Calculated properties

According to HSE06 on r2SCAN+rVV10 geometries, brookite TiO2 with 1 Al for Ti and 1 F for O in 8 formula units (lowest arrangement found, stress-free) (remark: the same calculation in r2SCAN+rVV10 missed its lab check; these methods wrongly put other TiO2 phases below rutile; the brookite cell's phonons weren't tested) has an energy relative to the rutile phase of -28.1 meV per formula unit. According to r2SCAN ΔSCF, F on O's site next to N on O's site in bixbyite In2O3 (space group Ia-3) (charge 0, atom: N with 4 In at 2.12 to 2.17 Å, part of the defect) (remark: such values missed their lab check) has a core-level N 1s binding-energy shift (relative to N on O's site at charge -1) of 0.67 eV, an initial-state part of the N 1s shift (relative to N on O's site at charge -1) of 0.66 eV and a final-state (screening) part of the N 1s shift (relative to N on O's site at charge -1) of 0.01 eV. At the DFT-PBEsol level, wz-GaN with a cation-site Sc concentration of 41.7% ((0001) film at +1% biaxial strain, one quasi-random Ga28Sc20N48 cell) (remark: not checked against measurements) shows an electromechanical coupling kt² of 20.4 %. According to r2SCAN+rVV10//rev-vdW-DF2, SiCl2I2 adsorbed on Si-terminated tetragonal WSi2(112) (remark: the same calculation in rev-vdW-DF2 missed its lab check on binding energies; an adsorbate has partly split) has a harmonic free energy of adsorption at 10 Pa (200 °C) of -0.37 eV, a harmonic free energy of adsorption at 10 Pa (300 °C) of -0.12 eV and a harmonic free energy of adsorption at 10 Pa (400 °C) of 0.12 eV. At the DFT (r2SCAN) level, an O atom (bonded to 1 In and 2 Ga; 3.11 Å from the defect) at interstitial H (charge -1; as H on metal; nearest metals In at 1.8 Å, In at 1.9 Å, Ga at 2.7 Å, Ga at 3.2 Å and In at 3.4 Å) in amorphous oxide with a metal composition of In:Ga:Zn = 2:2:1 (remark: such values missed their lab check; a learned potential made the glass; usually not the lowest form at this charge) shows a quadrupole coupling C_Q of ¹⁷O of 5.90 MHz and a field-gradient asymmetry η of 0.15. At the rev-vdW-DF2 level, the dissociation of adsorbed CH2NH2 into adsorbed CHNH2 and H on Mo(110) (remark: this method missed its lab check) shows an activation barrier from the adsorbed reactant of 0.57 eV. At the a collision-limit estimate on ωB97M-V//PBE0-D3(BJ) with Lindemann falloff level, the gas-phase reaction (CH3)3CNH2 → CH3C(CH3)NH2 + CH3 (remark: not checked against measurements) shows a log10 of an upper bound on the rate constant in s⁻¹ (300 °C, in 100 Pa of N2) of -11.6. At the r2SCAN with a full core hole level, an O atom (neighbours Ga at 1.83 Å (which has 4 O), Zn at 1.98 Å (5 O), In at 2.04 Å (5 O)) in InGaZnO4 in the amorphous state (defect-free, quenched sample 3, 1 eV broadening, energy scale calibrated to ZnO's measured peak) (remark: not checked against measurements; a learned potential made the glass) shows a peak cross-section of the O K-edge absorption (1st of 4 peaks) of 0.83 Mb, a peak cross-section of the O K-edge absorption (2nd of 4 peaks) of 0.86 Mb, a peak cross-section of the O K-edge absorption (3rd of 4 peaks) of 0.83 Mb and a peak cross-section of the O K-edge absorption (4th of 4 peaks) of 0.33 Mb. According to r2SCAN+rVV10, wz-GaN with a cation-site Sc concentration of 45.8% (stress-free, one quasi-random Ga26Sc22N48 cell) has a volume per cation site of 25.13 Å³, a c/a ratio of 1.539 and a mean internal parameter u of 0.3928. At the PBEsol on r2SCAN geometries level, the (111) CTB in GaP (gallium(III) phosphide) (space group F-43m) (a rotation twin, with 2×10²⁰ free holes per cm³) (remark: not checked against measurements) shows a fault energy of 16.0 mJ/m². At the r2SCAN-D4/SMD//B3LYP-D4 level, the cleavage of the Ge–Ge bond in GeF3-GeH3 (Ge cluster model) by F⁻ in aqueous solution (3 further explicit waters, etchant at 1 mol/L, associative path) (remark: this method missed its lab check; ωB97M-V's barriers for Ge and SiGe are far above those from measured etch rates) shows a Gibbs energy barrier at 25 °C (largest rise from the reactants or any minimum reached first) of 128.0 kJ/mol and a log10 of the Eyring rate per bond in s⁻¹ (25 °C, 1 mol/L of etchant) of -9.6. According to r2SCAN+rVV10//rev-vdW-DF2, Sc(cyclo[C(CH2)CHCHCHCH])(MeCp) adsorbed on Al/Sc-terminated Al3Sc(111) (remark: the same calculation in rev-vdW-DF2 missed its lab check) has a formation energy (against Sc(s), CH4(g) and H2(g)) of 10.85 eV. According to LAK on r2SCAN geometries, an O atom (bonded to 1 Ga and 2 Zn; 3.58 Å from the defect) at interstitial H (charge -1; as a hydroxyl; nearest metals Ga at 2.5 Å, Zn at 2.5 Å, Ga at 2.6 Å, In at 3.0 Å and Zn at 3.4 Å) in amorphous oxide with a metal composition of In:Ga:Zn = 1:3:2 (remark: such values missed their lab check; a learned potential made the glass; metals trap two of the electrons, and in HSE06 such forms are almost never as stable as charge +1) has a quadrupole coupling C_Q of ¹⁷O of 4.85 MHz. At the optB88-vdW//rev-vdW-DF2 level, the dissociation of adsorbed HCOO into adsorbed CO2 and H on Rh(211) (remark: not checked against measurements) shows a reaction energy (each species adsorbed separately) of 0.17 eV. At the ωB97M-V/SMD//B3LYP-D4 with 12 explicit outer waters plus a DLPNO-CCSD(T) correction found without them level, the aqueous equilibrium [Pt(H2O)4]²⁺ + Cl⁻ ⇌ [PtCl(H2O)3]⁺ + H2O (remark: the same calculation in ωB97M-V/SMD missed its lab check; the method's mean absolute error on like measurements is 2.3 log units) shows a log10 of the binding constant at 25 °C of 8.1. According to DFT (r2SCAN), an O atom (bonded to 2 In and 1 Ga at 1.82 to 2.15 Å) in amorphous oxide with a metal composition of In:Ga:Zn = 1:1:2 (defect-free, quenched sample 1) (remark: such values missed their lab check; a learned potential made the glass) has a quadrupole coupling C_Q of ¹⁷O of 5.08 MHz and a field-gradient asymmetry η of 0.06.